r2SCAN predicts that Ti2AlRbO6 (C2/c) has a distance to the next valence band of 0.00 eV.
r2SCAN gives Cs3TaF8 (P63mc) a distance to the next valence band of 0.06 eV.